Calculated properties

Task: estimate the r2SCAN result for Y2RhIrSi2 in Pmc21.
Answer: calculated band gap with spin-orbit coupling 0.00 eV

Task: estimate the r2SCAN result for orthorhombic CsRhNp2S4 in Cmcm.
Answer: calculated band gap with spin-orbit coupling 0.00 eV

Task: estimate the r2SCAN result for monoclinic BaIrIn in C2/m.
Answer: calculated band gap with spin-orbit coupling 0.00 eV

Q: What does r2SCAN give for orthorhombic Sc4InSnN in Cmcm?
A: The calculated band gap with spin-orbit coupling is 0.00 eV.

Q: What does r2SCAN give for TiW5Cr6 in Immm?
A: The calculated band gap with spin-orbit coupling is 0.00 eV.

Q: What does r2SCAN+rVV10 give for Sr3Ce2UAs6 in C2/m?
A: The calculated band gap with spin-orbit coupling is 0.00 eV.

Task: estimate the HSE06 result for monoclinic Cs4Rb3AgF8 in C2/m.
Answer: calculated band gap with spin-orbit coupling 5.07 eV

Task: estimate the HSE06 result for tetragonal La2Pt4BiSb3 in P-4m2.
Answer: calculated band gap with spin-orbit coupling 0.00 eV

Task: estimate the r2SCAN result for AgAu6Zn2 in C2/m.
Answer: calculated band gap with spin-orbit coupling 0.00 eV

Task: estimate the r2SCAN result for orthorhombic RhPtGa3 in Immm.
Answer: calculated band gap with spin-orbit coupling 0.00 eV

Q: What does r2SCAN give for hexagonal SrNiPt in P-6m2?
A: The calculated band gap with spin-orbit coupling is 0.00 eV.

Task: estimate the r2SCAN+rVV10 result for GaTh4Se3 in Pm-3m.
Answer: calculated band gap with spin-orbit coupling 0.00 eV

Q: What does r2SCAN give for triclinic Pd2PtAu3 in P-1?
A: The calculated band gap with spin-orbit coupling is 0.00 eV.

Task: estimate the HSE06 result for As2Te in P-3m1.
Answer: calculated band gap with spin-orbit coupling 0.00 eV

Task: estimate the HSE06 result for monoclinic Ca2GaSnN in P21/m.
Answer: calculated band gap with spin-orbit coupling 0.00 eV

Q: What does HSE06 give for cubic RbTe2O6 in Fd-3m?
A: The calculated band gap with spin-orbit coupling is 0.00 eV.